Ru5Ir3 (Pmm2) was studied in r²SCAN, where its density of states at the Fermi level equals 0.80 per eV per atom.
Within r²SCAN, tetragonal Sc2PdZn (P4/mmm, No. 123) is found to have a density of states at the Fermi level of 0.61 per eV per atom.
Ta2NiTeSe4 (Cmcm) was studied in r2SCAN+rVV10, where its density of states at the Fermi level equals 0.23 per eV per atom.
AgAu4Ge (Amm2) was studied in r²SCAN, where its density of states at the Fermi level equals 0.27 per eV per atom.
tetragonal Sr2MgIr4Sb3 (P-4m2, No. 115) was studied in r²SCAN, where its density of states at the Fermi level equals 0.65 per eV per atom.
Within r²SCAN, tetragonal NdTiGe (P4/nmm, No. 129) is found to have a density of states at the Fermi level of 0.73 per eV per atom.
HgO (I4/mmm) was studied in r²SCAN, where its density of states at the Fermi level equals 0.22 per eV per atom.
Within r²SCAN, PtInS (Pmn21) is found to have a density of states at the Fermi level of 0.26 per eV per atom.
orthorhombic UAu2Al (Pnma, No. 62) was studied in r²SCAN, where its density of states at the Fermi level equals 0.66 per eV per atom.
orthorhombic Ag2SbSeS2 (Cmc21, No. 36) was studied in r2SCAN+rVV10, where its density of states at the Fermi level equals 0.40 per eV per atom.
tetragonal ZrPS (P4/nmm, No. 129) was studied in r²SCAN, where its density of states at the Fermi level equals 0.32 per eV per atom.
tetragonal Ga2Al (P4/mmm, No. 123) was studied in r²SCAN, where its density of states at the Fermi level equals 0.41 per eV per atom.